Calculated properties

Compound  Symmetry  Case  Method  Remark  Result
hexagonal La2O3  P-3m1  Si on La's site next to a vacancy of O, charge +3, at a 4-fold site of O, 6-fold site of O and a 4-fold site of O, C1 symmetry, local vibrational mode: the 4th highest of 4  DFT-r2SCAN  -  fractional contribution of the defect's silicon atom to the kinetic energy of the mode 0.29; fractional contribution to the mode's kinetic energy from the larger contributor of 2 oxygen atoms 1.66 Å from the defect's silicon 0.28; mode kinetic energy fraction on O at 1.67 Å from the defect's Si 0.23; fraction of the mode's kinetic energy on an O atom 1.66 Å from the defect's Si (smaller fraction of 2 such atoms) 0.13; mode kinetic energy fraction on O at 1.68 Å from the defect's Si 0.05; tilt of the defect Si atom's oscillation direction away from the c-axis 18 °
single adatom of Rh at a step of type A (square microfacet) on Pd(111)  -  -  DFT-PBEsol  the same calculation in r2SCAN+rVV10 missed its lab check on metal adatoms; the adatom is metastable, as it's lower once it enters or rearranges the surface  adsorption energy at the step foot, relative to the free atom (negative = bound) -5.438 eV
NbC (niobium(IV) carbide)  Fm-3m, No. 225  substitutional Sn impurity at the Nb site (Sn(Nb)), element-rich limits at μi = μi(pure element) or where a vacancy formation energy reaches zero, other compounds neglected  optB86b-vdW on r2SCAN geometries  not checked against measurements  Sn impurity formation energy in the Nb-rich limit, referenced to bulk Sn 4.29 eV; Sn impurity formation energy in the C-rich limit, referenced to bulk Sn 4.17 eV
Si0.5Ge0.5(100)-(2×1), with one Cl on each dimer atom  -  etch step (*Ge)SiCl3 + Cl(g) → *Ge• + SiCl4(g) (Cl• breaking the last Si-Ge back bond, from the Si side; once the site has reacted with 2 Cl2), at a site where one Si atom starts bonded to Cl at 2.07, Cl at 2.07, Cl at 2.09, Cl at 2.68, Ge at 2.55 Å, 1.22 nm² cell  HSE06-D3(BJ)//r2SCAN+rVV10 with a ωB97M-V cluster correction  not checked against measurements; includes the strain of a crowded layer; one random arrangement of the alloy; other bonds change too; without the halogen atom's spin-orbit coupling  ΔE_rxn (separated reactants → separated products) -4.29 eV; energy of the adsorbed product state with respect to the separated reactants -4.66 eV
Mo(110) with one threefold-site O atom per two top-layer Mo atoms (2×1 periodicity)  -  surface O atom (bonded to 3 Mo, and to Zr of the adsorbate; 0.2 Å above the adsorbate-free surface's top heavy atom; one of 2 alike) beside reacted Zr(NEtMe)4 (split into C9H24N3Zr (on Mo and O) and C3H8N (on Mo)), adsorbed at an areal density of 0.55/nm²  RPBE ΔSCF on r2SCAN+rVV10 geometries  its lab check passed, but had no case like this; other products may be lower  O 1s core-level binding energy relative to EF (calibrated against one experimental peak) 530.50 eV
hydroxylated monoclinic HfO2(-111) surface with terminal and bridging OH densities of 2.3 and 2.3 nm⁻², respectively  -  reaction O-Co(C5H5)* + H2O → O-Co(OH)* + CpH (co-reactant's ligand exchange; following O-H* + CoCp2 → O-Co(C5H5)* + CpH; the grafted Co is bonded to two O of the surface), cell cross-section 1.31 nm² parallel to the surface  transition-state theory on RPBE//r2SCAN+rVV10  r2SCAN+rVV10 missed its lab check on barriers; a spin crossing wasn't calculated; the barrier may be largely the molecule's release from another site  base-10 logarithm of the per-site rate (s⁻¹, per free site) of barrier crossing from the gas at 1 Torr and 300 °C -1.9; base-10 logarithm of the per-site rate (s⁻¹, per free site) of barrier crossing from the gas at 1 Torr and 400 °C -1.3; log10 of the surface reaction rate constant in s⁻¹, starting from the adsorbed state, at 100 °C -0.9; log10 of the surface reaction rate constant in s⁻¹, starting from the adsorbed state, at 200 °C 2.0; log10 of the surface reaction rate constant in s⁻¹, starting from the adsorbed state, at 300 °C 3.9; log10 of the surface reaction rate constant in s⁻¹, starting from the adsorbed state, at 400 °C 5.2
atomic I on Si-terminated tetragonal WSi2(112) with 9.6 CO per nm² preadsorbed  -  1.24 nm² of surface per periodic cell  rev-vdW-DF2  the surface itself rearranges; the layer rearranges into a lower form than its reference; the layer has a lower arrangement that the search missed; the search may have missed a lower arrangement of the layer; may include a further rebuilding of the surface; the layer is metastable  minimum adsorbate–surface I–Si distance 2.50 angstrom
beta-gallia  -  In-Ca pair (In(Ga)–Ca(Ga)), charge 0, spin 1/2, on the Ga site with 6 O at a mean 2.00 Å and the Ga site with 6 O at a mean 2.00 Å, about C1 symmetry, nucleus: Ca with 6 O at 2.14 to 2.32 Å, part of the defect, 2.32 Å from the atom with the most spin  r2SCAN on HSE06 geometries  -  quadrupole coupling constant e²qQ/h of ⁴³Ca -3.86 MHz; spin density integrated over the atom's Voronoi cell -0.003 electrons
COOH on Ir(111) precovered with C5HF6O2 (hfac) at 1.9 per nm²  -  1.61 nm² cell, hfac: hexafluoroacetylacetonate  rev-vdW-DF2  this method missed its lab check on clean surfaces; the clean surface's cell may differ in width  adsorption energy penalty vs. the clean surface (positive = weaker binding) 0.13 eV
zincite (zinc(II) oxide)  -  vacancy-Ag pair (V(O)–Ag(Zn)), charge +2, spin 1/2, about Cs symmetry, nucleus: O with 3 Zn at 1.94 to 2.00 Å and 1 Ag at 2.04 Å, 2.04 Å from the atom with the most spin, mean of 2 alike  DD-PBE0 on HSE06 geometries  -  ¹⁷O hyperfine coupling (Axx + Ayy + Azz)/3 -17.4 MHz; ¹⁷O anisotropic HFCC A_aniso (A∥ = A_iso + 2A_aniso) -22.8 MHz; CQ(¹⁷O) -2.24 MHz; spin density integrated over the atom's Voronoi cell 0.135 electrons
non-crystalline In–Ga–Zn oxide with [In]:[Ga]:[Zn] = 1:4:1  -  O atom (bonded to 2 In and 2 Zn; 3.40 Å from the defect) at interstitial H (charge -1; as H on metal; nearest metals In at 1.8 Å, Ga at 2.2 Å, Ga at 2.5 Å, Ga at 2.7 Å and In at 2.8 Å)  DFT-r2SCAN  such values missed their lab check; a learned potential made the glass; usually not the lowest form at this charge; includes a lasting rearrangement of the glass  C_Q(¹⁷O) 2.77 MHz; EFG asymmetry parameter η 0.50
wet-etch reaction in which aqueous F⁻ breaks the Si-Si bond of silicon modeled as a Si(SiH3)F2-SiH3 cluster  -  microsolvated by 4 extra waters, 1 mol/L etchant, associative route  ωB97M-V/SMD//B3LYP-D4  this method missed its lab check; no saddle was found, so a constrained structure stands in for it  Gibbs free energy change at 25 °C from the separated reactants to transition state 1 (Si-F bond-forming step) 23.8 kJ/mol; Gibbs free energy ΔG at 25 °C of the second transition state, in which the Si–Si bond breaks, referenced to infinitely separated reactants 41.8 kJ/mol
gas-phase reaction LaCp2(NH2) → LaCp2 + NH2  -  -  PBE0-D3(BJ)  not checked against measurements  entropy of reaction at 298 K and 1 bar 147 J/(mol K)
NiSi (nickel monosilicide)  Pnma, No. 62  O bound to the Ni vacancy, oxygen with 3 Si in its first coordination shell  DFT-r2SCAN  -  lowest of the three local vibrational mode energies of O (host atoms fixed) 46 meV; second-lowest of the three local vibrational mode energies of O (host atoms fixed) 60 meV; highest of the three localised-mode energies of oxygen (frozen host) 71 meV
α-cristobalite SiO2(101) with 4.9 single silanols per nm²  -  band of the rock of CH3 bonded to Hf (the lower in wavenumber of 2 such; one mode per cell) at the reacting site after the step O-H* + Hf(MeCp)2Me(OMe) → O-Hf(MeCp)2Me* + MeOH, 1.6 nm² cell  r2SCAN+rVV10  not checked against measurements; the product may have lower forms  IR intensity per cell with the field normal to the surface 4.0 km/mol
diamond cubic elemental silicon  -  Bi–vacancy pair (V(Si)–Bi(Si)), charge 0, spin 1/2, about Cs symmetry, nucleus: Si with 3 Si at 2.34 to 2.36 Å, with the most spin, mean of 2 alike  DFT-HSE06  the ground state is unsure; may be spin-contaminated; the isotropic part lacks core polarization  eigenvalue of A(²⁹Si) closest to zero -233 MHz; median-magnitude eigenvalue of A(²⁹Si) -234 MHz; ²⁹Si principal hyperfine coupling constant of largest magnitude -383 MHz
substrate-free TiO2 film (tetragonal rutile, P42/mnm) with (001) orientation and 10 layers of cations  -  2×2 supercell, 8 HF adsorbed on each surface per 84 Å² cell  r2SCAN+rVV10  not checked against measurements  in-plane surface stress τ in the direction of the 9.17 Å cell vector (positive in tension) -1.59 N/m; surface stress in the in-plane direction orthogonal to the 9.17 Å edge of the surface cell (positive values tensile) -0.33 N/m; shear surface stress along the 9.17 Å cell edge (absolute value) 0.00 N/m
zircon (ZrSiO4)  -  H-P pair (H(i)–P(Si)), charge -1, spin 1/2, about C1 symmetry, nucleus: P with 1 H at 1.38 Å and 4 O at 1.58 to 1.71 Å, part of the defect, 3.83 Å from the atom with the most spin  DD-PBE0 on HSE06 geometries  this charge is never the stable one; the isotropic part lacks core polarization  ³¹P isotropic hyperfine interaction a_iso 1.27 MHz; axial hyperfine parameter b of phosphorus-31 (with A∥ = a + 2b) 2.10 MHz
3C-gallium(III) phosphide  -  H-Zn pair (H(i)–Zn(Ga)), lowest formation energy configuration for each q  DFT-HSE06  the pair may not be bound; not checked against measurements  trap level Et − Ev (0/2-) 1.98 eV; pressure derivative of the (0/-2) level position above the valence-band maximum -19 meV/GPa; rate of change with pressure of EC − ET for the (0/-2) level 0 meV/GPa
the reaction O2* → 2 O* on Ru(0001) precovered with 9.8 CO per nm²  -  1.02 nm² cell  harmonic transition-state theory on RPBE//rev-vdW-DF2  -  log10 of the forward rate constant in s⁻¹ at 200 °C 11.7; log10 of the forward rate constant in s⁻¹ at 300 °C 12.0; log10 of the forward rate constant in s⁻¹ at 400 °C 12.1; log10 kb (s⁻¹ per site, unit coverages) at 300 °C -15.4
adsorbed Al(CH3)2Cl on IrAl(110) (mixed Al/Ir termination, 15.6 Ir/nm² preadsorbed)  -  1.02 nm² of surface per periodic cell  r2SCAN+rVV10//rev-vdW-DF2  the same calculation in rev-vdW-DF2 missed its lab check on clean surfaces; a bond is so stretched that an adsorbate may be little more than its pieces; an adsorbed state may be short-lived; it may split as it lands  adsorbate binding energy (negative = attractive) -2.87 eV; adsorption energy penalty vs. the clean surface (positive = weaker binding) -0.67 eV
decomposition of surface-bound CH2CHCHO to surface-bound CH2CHCO and hydrogen adatom on Ni(111)  -  -  rev-vdW-DF2  -  C–H distance in the transition state, breaking bond 1.66 angstrom; modulus of the imaginary harmonic frequency of the transition structure on a rigid slab 751 cm-1; net Bader charge of the adsorbate at the transition state -0.71 e; ZPE correction to Ea,fwd -0.20 eV
HfZrO4 (hafnium zirconate)  Pc, No. 7  substitutional Au impurity at the Hf site (Au(Hf)), polar orthorhombic phase, Hf and Zr in alternate (001) planes, charge -2, spin 1/2, about C1 symmetry, nucleus: Hf with 7 O at 2.05 to 2.26 Å, 3.68 Å from the atom with the most spin  r2SCAN on HSE06 geometries  hardly checked against measurements for such a metal; the isotropic part lacks core polarization  ¹⁷⁷Hf isotropic hyperfine parameter a_iso 1.48 MHz; ¹⁷⁷Hf dipolar HFC A_dip (A∥ = A_iso + 2A_dip) 0.56 MHz
non-crystalline In–Ga–Zn oxide with [In]:[Ga]:[Zn] = 2:1:3  -  O atom (of a hydroxyl; neighbours Zn at 2.03 Å (which has 3 O), Zn at 2.10 Å (3 O), Zn at 2.10 Å (4 O); H at 1.010 Å; 1.01 Å from the defect) at interstitial H (charge -1; as a hydroxyl; nearest metals Zn at 2.5 Å, Ga at 2.7 Å, Zn at 2.7 Å, In at 2.9 Å and In at 2.9 Å)  HSE06 on r2SCAN geometries  such values missed their lab check; a learned potential made the glass; it may ionize in a larger cell; metals trap two of the electrons, and in HSE06 such forms are almost never as stable as charge +1; includes a lasting rearrangement of the glass  C_Q(¹⁷O) -4.73 MHz; EFG asymmetry parameter η 0.34
alpha-Al2O3  R-3c  Re on Al's site, charge +4  DFT-r2SCAN  such values missed their lab check, which had only other elements  initial-state Al 2p core-level shift ΔEB with respect to the perfect crystal for the atom at 2.9 Å from the defect centre 2.09 eV; initial-state Al 2p core-level shift (CLS) in binding energy vs. pristine bulk, mean over 3 atoms 3.0 Å from the defect centre 1.78 eV; initial-state Al 2p core-level shift (CLS) in binding energy vs. pristine bulk, mean over 2 atoms 3.4 Å from the defect centre 1.52 eV
H3O⁺-assisted cleavage of the Ga–O bond by HF in water for the Ga(OH)2(H2O)-OGa(OH)2(H2O) cluster model of Ga2O3  -  3 extra explicit H2O, [preassociated etchant] = 1 M, via initial coordination of the entering group to the metal  ωB97M-V/SMD//B3LYP-D4  this method missed its lab check; includes the metal's uptake of water; the metal may hold too few waters; forms with a further bridge, which can be much lower, were left out  ΔEel(separated reactants → reactant complex) -158.2 kJ/mol; electronic energy ΔE of the first TS (formation of the gallium-fluorine bond) with the isolated reactants as zero -132.6 kJ/mol
a-In-Ga-O (cation ratio In:Ga = 3:1)  -  O atom (bonded to 3 In; 3.37 Å from the defect) at interstitial H (charge -1; as a hydroxyl; nearest metals Ga at 2.3 Å, In at 2.6 Å, In at 2.8 Å, Ga at 3.0 Å and In at 3.3 Å)  DFT-r2SCAN  not checked against measurements; a learned potential made the glass; the structure isn't a minimum in HSE06; it may ionize in a larger cell; metals trap two of the electrons, and in HSE06 such forms are almost never as stable as charge +1; includes a lasting rearrangement of the glass; without the cell's charged background, about 0.2 eV higher per unit of positive charge; with the core hole its sign may differ  initial-state ΔBE(O 1s) vs. the O mean in the defect-free film 0.09 eV; initial-state O 1s core-level shift (CLS) from the same atom's binding energy in the pristine structure 0.03 eV
a-Ga-Zn-O (cation ratio Ga:Zn = 2:1)  -  96 O atoms, pristine, quenched model 3  DFT-r2SCAN  such values missed their lab check; a learned potential made the glass  ¹⁷O C_Q magnitude averaged over all sites 4.67 MHz; average absolute ¹⁷O NQCC (C_Q) across the 73 sites bonded to 3 metal cations 5.08 MHz; average absolute ¹⁷O NQCC (C_Q) across the 21 sites bonded to 4 metal cations 3.09 MHz
SiH2Cl adsorbed on the Si-terminated (10-12) face of TaSi2 after preadsorption of 7.9 CH3 species per nm²  -  1.53 nm² of surface per periodic cell  RPBE//rev-vdW-DF2  the same calculation in rev-vdW-DF2 missed its lab check on clean surfaces; the surface itself rearranges; the layer has a lower arrangement that the search missed  formation energy relative to SiH4(g), HCl(g) and H2(g) -0.23 eV; adsorption energy penalty vs. the clean surface (positive = weaker binding) 0.76 eV
Nb on Mo's site beside C on S's site in free-standing monolayer 2H-MoS2  -  -  rev-vdW-DF2  a lower bound, as the guest's own compounds aren't counted; not checked against measurements  formation energy when neutral (Mo-rich, with Nb from bcc Nb and C from graphite) 2.16 eV; formation energy when neutral (S-rich, with Nb from bcc Nb and C from graphite) 0.83 eV
tetragonal SrTiO3  I4/mcm  Cr on Ti's site, net spin 1 μB at charge +1 and 2 μB at charge 0  DFT-r2SCAN  the carrier changes its orbital on the way; depends on the cell's size; may include a distortion of the host itself; such barriers missed their lab check, and real ones can be far lower  height of the crossing point above the initial-state minimum in the configuration coordinate diagram, electron capture at q = +1 0.10 eV; ΔEb for e⁻ capture (Marcus), initial charge state +1 0.12 eV; non-radiative hole-capture barrier by Marcus theory, starting from charge state 0 0.01 eV
adsorbate-free CoO(100)  -  reaction CoCl2(NH3)* + NH3(g) → CoCl2(NH3)2* at a top Co atom (originally bonded to 5 O), simulation cell with a 1.42 nm² cross-section parallel to the surface  RPBE//r2SCAN+rVV10  not checked against measurements  ligand-uptake reaction energy -0.10 eV